Simulation summary

* Ir2As3N (P21), cell parameters taken from Ir2P3N: r²SCAN average nearest-neighbour interatomic distance 2.130 Å
* TiNiPb (F-43m), cell parameters taken from TiPtPb: r²SCAN average nearest-neighbour interatomic distance 2.727 Å, average nearest-neighbor distance at the 8-coordinate Ni site 2.727 Å
* Ta4C3 (R-3m), cell parameters taken from Hf4C3: r²SCAN average nearest-neighbour interatomic distance 2.286 Å, mean first-shell distance at the Ta site 2.307 Å
* Ti5Cr3C2N2 (C2), cell parameters taken from Ti5Mo3C2N2: r²SCAN (remark: doubtful) average nearest-neighbour interatomic distance 2.016 Å, average nearest-neighbor distance at the 3-coordinate Cr site 2.054 Å
* V2Co3Pd (C2), cell parameters taken from V2Co3Ni: GGA-PBEsol average nearest-neighbour interatomic distance 2.439 Å, average nearest-neighbor distance at the 12-coordinate Pd site 2.497 Å
* FeTi2Si2 (Immm), +3% shear strain between [001] and [010]: r²SCAN average nearest-neighbour interatomic distance 2.370 Å, shortest Si–neighbor distance in the first coordination shell 2.234 Å, largest Si–ligand distance in the first coordination shell 2.689 Å
* Zr2PdS6 (P-1), on the lattice of Ti2PdS6: HSE06+D3 average nearest-neighbour interatomic distance 2.301 Å, average nearest-neighbor distance at the 7-coordinate Zr site 2.558 Å
* Co3Pd4Ni (Pmm2), +1% uniaxial strain along [010], other dimensions held: GGA-PBEsol average nearest-neighbour interatomic distance 2.566 Å, shortest Pd–neighbor distance in the first coordination shell 2.558 Å, largest Pd–ligand distance in the first coordination shell 2.689 Å
* Cs2CaZn2S4 (C2/m), uniaxial [010] strain of +2%, laterally clamped: HSE average nearest-neighbour interatomic distance 2.659 Å, shortest Zn–neighbor distance in the first coordination shell 2.287 Å, largest Zn–ligand distance in the first coordination shell 2.458 Å
* Nb2Pd4InGa (Pmmm), [001]–[100] shear strain: +4.5%: r²SCAN average nearest-neighbour interatomic distance 2.706 Å, shortest Nb–neighbor distance in the first coordination shell 2.785 Å, largest Nb–ligand distance in the first coordination shell 2.926 Å
* Zn2OCl2 (Fddd), uniaxial [001] strain of +1.5%, laterally clamped: HSE average nearest-neighbour interatomic distance 2.181 Å, shortest Cl–neighbor distance in the first coordination shell 2.442 Å, largest Cl–ligand distance in the first coordination shell 2.442 Å
* MnNi6Cd (P4/mmm), cell parameters taken from MnNi6Zn: GGA-PBEsol average nearest-neighbour interatomic distance 2.422 Å, average nearest-neighbor distance at the 12-coordinate Cd site 2.521 Å
* PtCu3Al (Imm2), [001]–[100] shear strain: +2.25%: r²SCAN average nearest-neighbour interatomic distance 2.518 Å, shortest Al–neighbor distance in the first coordination shell 2.557 Å, largest Al–ligand distance in the first coordination shell 2.875 Å
* KB2AsO6 (R-3), on the lattice of KB2SbO6: HSE average nearest-neighbour interatomic distance 1.589 Å, average nearest-neighbor distance at the 6-coordinate As site 1.851 Å
* In3Sc2N5 (C2/m), uniaxial [001] strain of +3%, laterally clamped: r²SCAN average nearest-neighbour interatomic distance 2.298 Å, shortest Sc–neighbor distance in the first coordination shell 2.271 Å, largest Sc–ligand distance in the first coordination shell 2.343 Å
* VPt2SSe5 (P3m1), cell parameters taken from TaPt2SSe5: rVV10 average nearest-neighbour interatomic distance 2.539 Å, average nearest-neighbor distance at the 6-coordinate V site 2.580 Å